First-principles data

Ba5ZnIn2 (Pbam), (010) surface, 14.1 Å film; DFT-r2SCAN; surface energy 0.32 J/m2
YAsS (Pnma), (010) surface, slab thickness = 9.4 Å; DFT-PBEsol; surface energy 1.34 J/m2
NaCuZrTe3 (Pnma), (100) surface, slab thickness = 7.4 Å; DFT-r2SCAN; surface energy 0.18 J/m2
IrPt3 (Pm-3m), (111) surface, slab thickness = 13.5 Å; PET-OMat-S (machine-learned potential); surface energy 1.55 J/m2
Li5ReN4 (Pmmn), (010) surface, slab thickness = 10.0 Å; DFT-r2SCAN (remark: doubtful: it includes the strain energy of another functional's geometry); surface energy 1.05 J/m2
HfNiSi2 (P4/nmm), (100) surface, slab thickness = 7.3 Å; DFT-PBEsol; surface energy 2.14 J/m2
TaAsTe (Immm), (001) surface, slab thickness = 6.4 Å; r2SCAN+SOC (remark: doubtful: it includes the strain energy of another functional's geometry); surface energy 1.07 J/m2
SrTcO3 (C2/m), (001) surface, 8.2 Å film; MACE-MPA-0+D3(BJ) (machine-learned potential); surface energy 1.16 J/m2
Hf4InC2As (P-6m2), (11-20) surface, slab thickness = 6.7 Å; PET-MAD-S 1.6 (machine-learned potential); surface energy 2.30 J/m2
CsPdBr3 (C2/c), (110) surface, 12.7 Å film; DFT (LDA) (remark: doubtful: it includes the strain energy of another functional's geometry); surface energy 0.19 J/m2
ZrNbRuC (P-6m2), (11-20) surface, slab thickness = 4.7 Å; DFT-HSE06 (remark: doubtful: it includes the strain energy of another functional's geometry); surface energy 2.40 J/m2
UIr2Si2 (P4/nmm), (100) surface, slab thickness = 8.1 Å; MACE-MPA-0 (machine-learned potential) (remark: not the ground state); surface energy 1.80 J/m2
Sr2InSn (Fm-3m), (110) surface, 8.5 Å film; DFT-r2SCAN; surface energy 0.55 J/m2
IrF3 (R-3c), (11-20) surface, slab thickness = 12.4 Å; HISS+SOC (remark: doubtful: it includes the strain energy of another functional's geometry); surface energy 1.32 J/m2
CeSiO4 (I41/amd), (100) surface, 10.5 Å film; DFT-PBEsol; surface energy 0.69 J/m2
PtNi3Si4 (P21/m), (001) surface, 11.3 Å film; SevenNet-0 (machine-learned potential); surface energy 1.11 J/m2